First-principles data

An O atom (in C6H17HfN2O; bonded to H and Hf, and to Zr of the surface) of the adsorbed product of the step O-Hf(NEtMe)3* + H2O → O-Hf(NEtMe)2(OH)* + HNEtMe (earlier: Hf(NEtMe)4 binds at O-H and loses NEtMe as HNEtMe) on hydroxylated monoclinic ZrO2(001), with 7.5 bridging OH per nm² (coverage 0.93 per nm²) was studied in r2SCAN ΔSCF on r2SCAN+rVV10 geometries (remark: its lab check passed, but had no case like this; the product may have lower forms), where its core-level O 1s binding energy (from the vacuum level of the adsorbate-free surface, calibrated to one measured line) equals 536.72 eV, its core-level O 1s binding-energy shift (relative to the substrate's own line) equals 1.69 eV, its initial-state part of the O 1s shift (relative to the substrate's own line) equals 0.49 eV and its final-state (screening) part of the O 1s shift (relative to the substrate's own line) equals 1.20 eV.
Vacancy-mediated cadmium diffusion in hexagonal Ti$_{2}$AlC (P6$_{3}$/mmc) (on Al's site, paired with a vacancy of Al) was studied in DFT-r2SCAN (remark: not checked against measurements), where its solute-vacancy binding energy (positive if they attract) equals 0.12 eV.
SiH$_{2}$I(ads) on Mo$_{3}$Si(110) (Si-term., 3.0 CO/nm² preadsorbed) (1.35 nm² cell) was studied in rev-vdW-DF2 (remark: this method missed its lab check on clean surfaces; an adsorbed state may be short-lived), where its formation energy (against SiH4(g), HI(g) and H2(g)) equals -2.10 eV.
FE Hf$_{0.5}$Zr$_{0.5}$O$_{2}$ (orthorhombic, Pca21, (001) orientation) contacted on both sides by TaC(001) electrodes shorted together (8 cation planes thick, ordered alloy, rock-salt TaC strained to fit the film, abrupt single-domain model, polarization counted from cubic fluorite) was studied in HSE06 band edges on the r2SCAN+rVV10 line-up (remark: this method missed its lab check; the electrode is strained by up to 5.3%), where its electron barrier (interface that the polarization points away from) equals 3.26 eV, its electron barrier (interface that the polarization points toward) equals 1.72 eV, its hole barrier (interface that the polarization points away from) equals 2.53 eV and its hole barrier (interface that the polarization points toward) equals 4.07 eV.
A suspended (111)-oriented film, 0.76 nm in thickness, of cubic CoSi (P2$_{1}$3) (12 atomic layers, unlike faces with the top one Co-terminated and cut 0.71 Å above the next Si layer, with 3 H atoms/nm² adsorbed in an ordered layer on the top face) was studied in DFT-r2SCAN (remark: not checked against measurements; magnetic here, unlike the bulk, perhaps spuriously), where its adsorption energy per H atom (against ½ H2, negative if bound, without zero-point energy) equals -0.42 eV.
Within LAK on r2SCAN geometries, Tl-doped 4H-SiC (P6₃mc, 3.0×10²¹ cm⁻³, 6.25% of C sites substituted) (periodic array of neutral dopants, site beside 4 Si (hexagonal), at the undoped r2SCAN lattice, site symmetry 3m, no spin-orbit coupling) (remark: not checked against measurements; the structure may be peculiar to so small a cell; another form is close in energy, and other methods may prefer it; the conduction band edge is ill-defined) is found to have a shift on doping of the fourth-lowest level into which the conduction band edge splits of 0.430 eV and a spectral weight of the fourth-lowest level into which the conduction band edge splits of 20 %.
Within PBE0-D3(BJ) on r2SCAN+rVV10 geometries, the reaction Ti-O + HF → Ti-F + H-O of one molecule with one Ti-O bond in amorphous SrTiO3 (at one 1.78 Å bond picked as typical, with the attacked Ti bonded to 4 O, and the leaving O to 1 Ti and 3 Sr at angles of 99°, 108° and 133° to the bond) (remark: a learned potential made the glass) is found to have a computed gap of the cell at Γ (before the molecule comes) of 5.25 eV.
Within DFT-r2SCAN, W on Hf's site next to a vacancy of O in monoclinic HfO2 (P21/c) (on the O site with 3 Hf neighbours at a mean 2.08 Å, net spin 2 μB at charge 0 and 3 μB at charge -1, in a metastable form at charge 0) (remark: the host also self-traps holes; such values missed their lab check) is found to have an emission width at 0 K (hole capture at charge -1) of 0.51 eV.
Within rev-vdW-DF2//r2SCAN+rVV10, the reaction Sn* + 4 F* + Htfac(g) → Sn vacancy + SnF3(tfac)(g) + HF(g) (tfac = trifluoroacetylacetonate) at a top Sn atom (originally bonded to 6 F) on (001) facet of SnF$_{4}$ (1.65 nm² cell) (remark: r2SCAN+rVV10 missed its lab check on which materials etch) is found to have an overall reaction energy per atom removed of 3.09 eV.
Within harmonic transition-state theory on RPBE//rev-vdW-DF2, the reaction Al(N(CH3)2)2(iPr-amd)* → Al(N(CH3)2)(iPr-amd)* + N(CH3)2* on Al/Cu-terminated θ-CuAl2(101) (iPr-amd: N,N'-diisopropylacetamidinate) is found to have a log10 of the backward rate constant in s⁻¹ (300 °C, per site at unit coverages) of 2.0 and a log10 of the reaction probability per collision from the gas (300 °C) of -14.4.
An N atom (bonded to 2 C, and to Ti of the surface) of intact adsorbed pyridine on hydroxylated (001) surface of anatase TiO$_{2}$ with 4.7 terminal OH groups per nm² (coverage 0.78 per nm²) was studied in HSE06 ΔSCF on r2SCAN+rVV10 geometries (remark: not checked against measurements; the real surface's full reconstruction is left out), where its core-level N 1s binding-energy shift (relative to N bonded to 2 C in gaseous pyridine) equals 0.50 eV.
Within rev-vdW-DF2, the band of the Mo-O stretch of O bonded to Ga and Mo (mixed with the Ga-O stretch of O bonded to Ga and Mo; bend of OH bonded to two Zn; one mode per cell) at the reacting site before the step O-MoO2Cl* + H2O → O-MoO2(OH)* + HCl (earlier: MoO2Cl2 binds at O-H and loses Cl as HCl) on amorphous InGaZnO$_{4}$ surface model (OH coverage = 6.9 nm⁻²) (1.2 nm² cell) (remark: such values missed their lab check in r2SCAN+rVV10; one small patch, and a learned potential made the glass) is found to have a harmonic wavenumber of 809 cm-1.